According to one-shot HSE06 on r2SCAN+rVV10 orbitals and geometries, a freestanding (011)-oriented HfO₂ thin film 8 cation layers thick, cut from the ferroelectric orthorhombic Pca2_1 phase (polar axis c, with 3 H2O taken up on each face and 1 × (H⁺ taken off on the positive face and H⁺ added on the negative face) per 37 Å² cell) (remark: this method missed its lab check; some molecules are loosely bound and turn easily; sensitive to the arrangement of H; the k-mesh can miss a band edge) has an ionisation energy (from the bulk band edge, polarization's positive face) of 7.30 eV and an ionisation energy (from the bulk band edge, polarization's negative face) of 7.38 eV. At the r2SCAN+rVV10 level, a freestanding (111)-oriented Hf₀.₅Zr₀.₅O₂ thin film 5 cation layers thick, cut from the ferroelectric orthorhombic Pca2_1 phase (polar axis c, Hf and Zr in alternate planes, with 4 HF taken up on each face per 45 Å² cell) (remark: not checked against measurements; some molecules are loosely bound and turn easily; sensitive to the arrangement of H; the k-mesh can miss a band edge) shows an ionisation energy (polarization's positive face) of 5.12 eV, an ionisation energy (polarization's negative face) of 8.35 eV, an electron affinity (polarization's positive face) of 1.80 eV, an electron affinity (polarization's negative face) of 5.03 eV and a computed band gap (counting any surface states) of 3.32 eV. According to one-shot HSE06 on r2SCAN+rVV10 orbitals and geometries, a free-standing (011) film of 8 cation layers cut from polar orthorhombic (Pca21) ZrO2 (polar axis c, 1×2 cell, with 3 × (OH⁻ added on the positive face and H⁺ added on the negative face) per 76 Å² cell) (remark: not checked against measurements; it may have no barrier to the lower form; sensitive to the arrangement of H; only metastable; the k-mesh can miss a band edge) has an ionisation energy (polarization's positive face) of 7.08 eV, an ionisation energy (polarization's negative face) of 7.11 eV, an electron affinity (polarization's positive face) of 2.09 eV, an electron affinity (polarization's negative face) of 2.12 eV and a computed band gap (counting any surface states) of 4.99 eV.